DFT results

Crystal & Symmetry & Method & Result \\
\hline
CaLaPH2 & Cmcm & r2SCAN meta-GGA & mean atomic volume 17.8 Å^3/atom \\
YIr2GeSi & P4/nmm & r2SCAN meta-GGA & width of the photon-energy range with hyperbolic dispersion 0.00 eV; mean imaginary part of the interband dielectric function from 800 to 2500 nm 31 \\
monoclinic Al$_2$Ge$_2$O$_7$ & C2/c & r²SCAN shifted to the HSE06 gap & refractive index at 589 nm for light polarized almost perpendicular to the bc plane 1.69; refractive index (589 nm, 8° from c) 1.70; index of refraction along b at a wavelength of 589 nm 1.70 \\
Ra4GdMn3O12 & R-3m & r²SCAN+U & nearest-neighbour Mn–O distance 1.84 Å; nearest-neighbour Gd–O distance 2.25 Å; nearest-neighbour Ra–O distance 2.92 Å \\
Ba3InTc2O9 & P63/mmc & r2SCAN meta-GGA & number of electrons in occupied 5p states per Ba atom 5.9; occupied Ba 5p band centre relative to E$_F$ -11.98 eV; number of electrons in occupied 5s states per In atom 0.5; occupied In 5s band centre relative to E$_F$ -7.12 eV; number of electrons in occupied 5p states per In atom 0.7; occupied In 5p band centre relative to E$_F$ -4.98 eV \\
Sr4N2IBr & R-3m & r²SCAN+rVV10 shifted to the HSE06 gap & refractive index in the long-wavelength limit 2.16; ion-clamped dielectric constant 4.68; real part of the complex refractive index at 589 nm 2.29; long-wavelength birefringence 0.041; Δn(589 nm) 0.048; Abbe value 11 \\
orthorhombic FeIr$_5$ & Cmmm & r2SCAN meta-GGA & largest spin magnetic moment in an atom-centered sphere 3.19 μ_B \\
MgInTiS4 & Imma & r2SCAN meta-GGA & mean Bader charge on magnesium atoms 1.68 e; mean Bader charge on indium atoms 1.46 e; mean Bader charge on titanium atoms 1.76 e; mean Bader charge on sulfur atoms -1.23 e \\